TiTa2VC2 (space group Pm)
functional: PET-OMAD-S (machine-learned potential)
remark: without LO-TO splitting
highest optical phonon frequency at Γ: 729 cm⁻¹